Calculated properties

PBE predicts that the HfO2 (100) surface (P4_2/nmc) (10.7-Å-thick slab) has an ionization potential of 5.64 eV.
HSE06@PBE gives the orthorhombic MgSiN2 (100) surface (13.2-Å-thick slab) an ionization potential of 5.72 eV.
PBEsol predicts that a two-dimensional structure of Al2TeSe (remark: doubtful) has an ionization potential of 5.20 eV.
PBEsol predicts that the MgZnTe2 (11-20) surface (R3m) (6.6-Å-thick slab) has an ionization potential of 5.45 eV.
PBEsol predicts that the Nb2AsP (010) surface (Pc) (14.3-Å-thick slab) has an ionization potential of 4.10 eV.
LDA gives the tetragonal InTe (101) surface (11.0-Å-thick slab) an ionization potential of 4.93 eV.
PBE predicts that the Li2SnN2 (10-11) surface (P-3m1) (5.1-Å-thick slab) has an ionization potential of 3.82 eV.
LDA predicts that the (001) surface of MgSiO3 (C2/m) (5.5 Å film) has an ionization potential of 6.70 eV.
PBE+D3 predicts that the InGaS3 (010) surface (Cm) (7.7-Å-thick slab) has an ionization potential of 6.31 eV.
LDA predicts that the orthorhombic YCrO3 (001) surface (5.2-Å-thick slab) (remark: not the ground state) has an ionization potential of 4.37 eV.
r2SCAN predicts that a (010)-cut slab of CdAs (thickness ≈ 8 Å) has an ionization potential of 4.74 eV.
HSE06@PBE predicts that a two-dimensional structure of Sn4S7Se (Cm) (2-layer) (remark: doubtful) has an ionization potential of 6.92 eV.
LDA gives a two-dimensional structure of tetradymite-type Sb2SeTe2 (R-3m) (3-layer) an ionization potential of 4.96 eV.
optB86b-vdW predicts that a sheet of SnPtS4 (P2/m) (1 layer) has an ionization potential of 6.22 eV.
r2SCAN gives the InAl2BSb4 (11-20) surface (R3m) (4.2-Å-thick slab) an ionization potential of 5.24 eV.
LDA predicts that a two-dimensional structure of Sn3SSe5 (R3) (2-layer) (remark: doubtful) has an ionization potential of 6.17 eV.